DFT results

r2SCAN shifted to the HSE06 gap gives HfBaLi2S4 (space group I-42m) an E_onset (direct absorption, α = 1/μm) of 4.32 eV, a calculated offset of the absorption onset above the band gap of 0.45 eV, an E_onset (direct absorption, α = 10/μm) of 4.49 eV, a direct absorption coefficient at 589 nm of 0.00 per μm and an ideal solar conversion efficiency of a 0.5 micron thick PV cell without phonon-assisted absorption of 0.0 %. r2SCAN shifted to the HSE06 gap gives lithium hexafluorobismuthate (space group R-3) an E_onset (direct absorption, α = 1/μm) of 5.34 eV, a calculated offset of the absorption onset above the band gap of 0.17 eV, an E_onset (direct absorption, α = 10/μm) of 5.51 eV, a direct absorption coefficient at 589 nm of 0.00 per μm and an ideal solar conversion efficiency of a 0.5 micron thick PV cell without phonon-assisted absorption of 0.0 %. r2SCAN shifted to the HSE06 gap gives ZnSrOTe (space group Pnma) an E_onset (direct absorption, α = 1/μm) of 2.92 eV, a calculated offset of the absorption onset above the band gap of 0.10 eV, an E_onset (direct absorption, α = 10/μm) of 3.86 eV, a direct absorption coefficient at 589 nm of 0.00 per μm and an ideal solar conversion efficiency of a 0.5 micron thick PV cell without phonon-assisted absorption of 5.3 %. r2SCAN+U shifted to the HSE06 gap predicts that Cr4Bi3LaO12 (space group Pm) has an E_onset (direct absorption, α = 1/μm) of 3.85 eV, a calculated offset of the absorption onset above the band gap of 0.17 eV, an E_onset (direct absorption, α = 10/μm) of 4.01 eV, a direct absorption coefficient at 589 nm of 0.00 per μm and an ideal solar conversion efficiency of a 0.5 micron thick PV cell without phonon-assisted absorption of 0.2 %. r2SCAN+rVV10 shifted to the HSE06 gap predicts that Tl5RbBr6 (space group C2/m) has an E_onset (direct absorption, α = 1/μm) of 3.29 eV, a calculated offset of the absorption onset above the band gap of 0.05 eV, an E_onset (direct absorption, α = 10/μm) of 3.94 eV, a direct absorption coefficient at 589 nm of 0.00 per μm and an ideal solar conversion efficiency of a 0.5 micron thick PV cell without phonon-assisted absorption of 2.3 %. r2SCAN shifted to the HSE06 gap predicts that Re2ZnSr4O12 (space group R-3m) has an E_onset (direct absorption, α = 1/μm) of 3.34 eV, a calculated offset of the absorption onset above the band gap of 0.06 eV, an E_onset (direct absorption, α = 10/μm) of 3.52 eV, a direct absorption coefficient at 589 nm of 0.00 per μm and an ideal solar conversion efficiency of a 0.5 micron thick PV cell without phonon-assisted absorption of 2.1 %. r2SCAN+rVV10 shifted to the HSE06 gap gives K4La3YS8 (space group R-3m) an E_onset (direct absorption, α = 1/μm) of 3.66 eV, a calculated offset of the absorption onset above the band gap of 0.30 eV, an E_onset (direct absorption, α = 10/μm) of 3.86 eV, a direct absorption coefficient at 589 nm of 0.00 per μm and an ideal solar conversion efficiency of a 0.5 micron thick PV cell without phonon-assisted absorption of 0.7 %. r2SCAN+U shifted to the HSE06 gap predicts that KCr(SO4)2 (space group P-3) has an E_onset (direct absorption, α = 1/μm) of 5.08 eV, a calculated offset of the absorption onset above the band gap of 0.05 eV, an E_onset (direct absorption, α = 10/μm) of 5.34 eV, a direct absorption coefficient at 589 nm of 0.00 per μm and an ideal solar conversion efficiency of a 0.5 micron thick PV cell without phonon-assisted absorption of 0.0 %. r2SCAN shifted to the HSE06 gap gives Sr5B3O9F (space group Pnma) an E_onset (direct absorption, α = 1/μm) of 6.86 eV, a calculated offset of the absorption onset above the band gap of 0.89 eV, an E_onset (direct absorption, α = 10/μm) of 7.26 eV, a direct absorption coefficient at 589 nm of 0.00 per μm and an ideal solar conversion efficiency of a 0.5 micron thick PV cell without phonon-assisted absorption of 0.0 %. r2SCAN shifted to the HSE06 gap predicts that BYNO (space group I4/m) has an E_onset (direct absorption, α = 1/μm) of 4.81 eV, a calculated offset of the absorption onset above the band gap of 0.21 eV, an E_onset (direct absorption, α = 10/μm) of 5.00 eV, a direct absorption coefficient at 589 nm of 0.00 per μm and an ideal solar conversion efficiency of a 0.5 micron thick PV cell without phonon-assisted absorption of 0.0 %. r2SCAN+rVV10 shifted to the HSE06 gap gives AcCeTl2S4 (space group P2/m) an E_onset (direct absorption, α = 1/μm) of 2.99 eV, a calculated offset of the absorption onset above the band gap of 0.39 eV, an E_onset (direct absorption, α = 10/μm) of 5.09 eV, a direct absorption coefficient at 589 nm of 0.00 per μm and an ideal solar conversion efficiency of a 0.5 micron thick PV cell without phonon-assisted absorption of 2.8 %. r2SCAN+U shifted to the HSE06 gap gives NiEuLiF6 (space group P-31c) an E_onset (direct absorption, α = 1/μm) of 3.41 eV, a calculated offset of the absorption onset above the band gap of 0.02 eV, an E_onset (direct absorption, α = 10/μm) of 3.73 eV, a direct absorption coefficient at 589 nm of 0.00 per μm and an ideal solar conversion efficiency of a 0.5 micron thick PV cell without phonon-assisted absorption of 1.3 %.